Calculated properties

* B- and P-doped silica glass with B:P:Si = 3:2:14 (simulated as Si28B6P4O75), reaction P-O + CH3OH → P-OCH3 + H-O of one molecule with one P-O bond, at the saddle point for cleavage of one representative 1.57 Å bond between the attacked P, bound to 4 O, and the leaving O, bridging 1 P and 1 Si at 123°: r2SCAN+rVV10 (remark: the glass is a bond-switching model) imaginary wavenumber with the rest of the glass held still 576 cm-1, distance from the attacked P to the leaving O 1.93 Å, distance from the attacked P to the molecule's O 1.78 Å, distance from the molecule's O to the transferred H 1.12 Å, distance from the leaving O to the transferred H 1.29 Å
* a-As2Se3, reaction Se-Se + H2O → Se-OH + H-Se of one molecule with one Se-Se bond, at one 2.31 Å bond picked as typical, with the attacked Se bonded to 1 Se and 1 As, and the leaving Se to 1 Se and 1 As at an angle of 103° to the bond, at the transition state: r2SCAN+rVV10 (remark: a learned potential made the glass; other bonds change too) imaginary wavenumber with the rest of the glass held still 297 cm-1, distance from the attacked Se to the leaving Se 3.99 Å, distance from the attacked Se to the molecule's O 1.92 Å, distance from the molecule's O to the transferred H 1.40 Å, distance from the leaving Se to the transferred H 1.61 Å
* a-GeSe, reaction Ge-Se + H2 → Ge-H + H-Se of one molecule with one Ge-Se bond, at a single Ge–Se bond (length 2.4 Å) picked for a low-lying product, the Ge attacked having 4 Se bonded and the Se leaving having 2 Ge, angled 94° to the bond, TS: r2SCAN+rVV10 (remark: a learned potential made the glass) imaginary wavenumber with the rest of the glass held still 1181 cm-1, distance from the attacked Ge to the leaving Se 2.85 Å, distance from the attacked Ge to the molecule's attacking H 1.81 Å, distance from the molecule's attacking H to the transferred H 1.00 Å, distance from the leaving Se to the transferred H 1.78 Å
* a-Zn2SiO4, reaction Zn-O + H2 → Zn-H + H-O of one molecule with one Zn-O bond, one representative 1.94 Å bond, the attacked zinc having 4 O neighbours and the leaving O having 1 Si and 2 Zn neighbours at 101° and 134° from the bond, at the transition state: r2SCAN+rVV10 (remark: a learned potential made the glass; other bonds change too; reducing the cations instead may be far more favourable) imaginary wavenumber with the rest of the glass held still 457 cm-1, distance from the attacked Zn to the leaving O 2.58 Å, distance from the attacked Zn to the molecule's attacking H 1.69 Å, distance from the molecule's attacking H to the transferred H 1.04 Å, distance from the leaving O to the transferred H 1.17 Å
* CH2-bridged OSG (SiCOH) with CH2 at 25% of the bridging sites (modeled as Si32C16O48H32), reaction Si-C + CH3OH → Si-OCH3 + H-C of one molecule with one Si-C bond, at one 1.84 Å bond picked for a low product, with the attacked Si bonded to 3 O and 1 C, and the leaving C to 2 H and 2 Si at angles of 106°, 111° and 117° to the bond, at the transition state: r2SCAN+rVV10 (remark: the glass is a bond-switching model) imaginary wavenumber with the rest of the glass held still 979 cm-1, distance from the attacked Si to the leaving C 2.25 Å, distance from the attacked Si to the molecule's O 1.79 Å, distance from the molecule's O to the transferred H 1.18 Å, distance from the leaving C to the transferred H 1.36 Å
* amorphous SiCN:H dielectric whose H atomic fraction is 21% (represented by Si46N32C26H28), reaction Si-N + H2 → Si-H + H-N of one molecule with one Si-N bond, at one 1.94 Å bond picked for a low transition state, with the attacked Si bonded to 2 N and 2 C, and the leaving N to 3 Si at angles of 103° and 144° to the bond, at the transition state: r2SCAN+rVV10 (remark: the glass is a bond-switching model) imaginary wavenumber with the rest of the glass held still 762 cm-1, distance from the attacked Si to the leaving N 2.43 Å, distance from the attacked Si to the molecule's attacking H 1.76 Å, distance from the molecule's attacking H to the transferred H 0.86 Å, distance from the leaving N to the transferred H 1.57 Å
* OSG network (SiCOH) of composition Si30C10O55H30 with a third as many CH3 groups as silicon atoms, reaction Si-O + CH3OH → Si-OCH3 + H-O of one molecule with one Si-O bond, at one 1.63 Å bond picked for a low product, with the attacked Si bonded to 3 O and 1 C, and the leaving O to 2 Si at an angle of 151° to the bond, at the transition state: r2SCAN+rVV10 (remark: the glass is a bond-switching model) imaginary wavenumber with the rest of the glass held still 210 cm-1, distance from the attacked Si to the leaving O 2.03 Å, distance from the attacked Si to the molecule's O 1.82 Å, distance from the molecule's O to the transferred H 1.06 Å, distance from the leaving O to the transferred H 1.42 Å
* non-crystalline silicon oxycarbide containing 9 atom % C but no H (simulation cell Si42C10O64), reaction Si-C + H2S → Si-SH + H-C of one molecule with one Si-C bond, at one 2.05 Å bond picked for a low transition state, with the attacked Si bonded to 2 O and 2 C, and the leaving C to 4 Si at angles of 100°, 101° and 113° to the bond, at the transition state: r2SCAN+rVV10 (remark: the glass is a bond-switching model) imaginary wavenumber with the rest of the glass held still 227 cm-1, distance from the attacked Si to the leaving C 3.13 Å, distance from the attacked Si to the molecule's S 2.33 Å, distance from the molecule's S to the transferred H 1.45 Å, distance from the leaving C to the transferred H 1.86 Å
* amorphous Ta3N5, reaction Ta-N + H2 → Ta-H + H-N of one molecule with one Ta-N bond, at one 2.01 Å bond picked as typical, with the attacked Ta bonded to 6 N, and the leaving N to 4 Ta at angles of 87°, 94° and 152° to the bond, at the transition state: r2SCAN+rVV10 (remark: a learned potential made the glass; the attacked bond doesn't fully break) imaginary wavenumber with the rest of the glass held still 1328 cm-1, distance from the attacked Ta to the leaving N 2.02 Å, distance from the attacked Ta to the molecule's attacking H 2.04 Å, distance from the molecule's attacking H to the transferred H 1.04 Å, distance from the leaving N to the transferred H 1.38 Å
* low-density a-SiO2, reaction Si-O + NH3 → Si-NH2 + H-O of one molecule with one Si-O bond, transition state for one 1.63 Å Si–O bond chosen for a low TS energy, attacked Si bonded to 4 O, leaving O bonded to 2 Si with a bond angle of 125°: r2SCAN+rVV10 (remark: the glass is a bond-switching model) imaginary wavenumber with the rest of the glass held still 305 cm-1, distance from the attacked Si to the leaving O 2.48 Å, distance from the attacked Si to the molecule's N 1.82 Å, distance from the molecule's N to the transferred H 1.14 Å, distance from the leaving O to the transferred H 1.34 Å
* amorphous GeS2, reaction S-S + HBr → S-Br + H-S of one molecule with one S-S bond, at one 2.06 Å bond picked as typical, with the attacked S bonded to 2 S, and the leaving S to 1 S and 1 Ge at an angle of 96° to the bond, at the transition state: r2SCAN+rVV10 (remark: a learned potential made the glass) imaginary wavenumber with the rest of the glass held still 13 cm-1, distance from the attacked S to the leaving S 2.49 Å, distance from the attacked S to the molecule's Br 2.58 Å, distance from the molecule's Br to the transferred H 4.08 Å, distance from the leaving S to the transferred H 1.35 Å
* a-Na2Si2O5, reaction Na-O + H2 → Na-H + H-O of one molecule with one Na-O bond, at one 2.34 Å bond picked for a low transition state and for a low product, with the attacked Na bonded to 4 O, and the leaving O to 1 Si and 3 Na at angles of 101°, 104° and 135° to the bond, at the transition state: r2SCAN+rVV10 (remark: a learned potential made the glass; other bonds change too; the attacked bond doesn't fully break) imaginary wavenumber with the rest of the glass held still 316 cm-1, distance from the attacked Na to the leaving O 3.44 Å, distance from the attacked Na to the molecule's attacking H 2.21 Å, distance from the molecule's attacking H to the transferred H 2.91 Å, distance from the leaving O to the transferred H 0.96 Å
* a-SiC:H (42 at.% H, Si40C44H60), reaction Si-C + HBr → Si-Br + H-C of one molecule with one Si-C bond, at one 1.88 Å bond picked for a low transition state, with the attacked Si bonded to 3 C and 1 Si, and the leaving C to 2 H and 2 Si at angles of 111°, 111° and 112° to the bond, at the transition state: r2SCAN+rVV10 (remark: the glass is a bond-switching model) imaginary wavenumber with the rest of the glass held still 343 cm-1, distance from the attacked Si to the leaving C 2.13 Å, distance from the attacked Si to the molecule's Br 3.29 Å, distance from the molecule's Br to the transferred H 1.91 Å, distance from the leaving C to the transferred H 1.28 Å
* a-GeSe2, reaction Ge-Se + H2 → Ge-H + H-Se of one molecule with one Ge-Se bond, at a single Ge–Se bond (length 2.4 Å) picked for a low-lying product, the Ge attacked having 4 Se bonded and the Se leaving having 2 Ge, angled 79° to the bond, TS: r2SCAN+rVV10 (remark: a learned potential made the glass) imaginary wavenumber with the rest of the glass held still 5 cm-1, distance from the attacked Ge to the leaving Se 3.94 Å, distance from the attacked Ge to the molecule's attacking H 2.84 Å, distance from the molecule's attacking H to the transferred H 0.76 Å, distance from the leaving Se to the transferred H 2.61 Å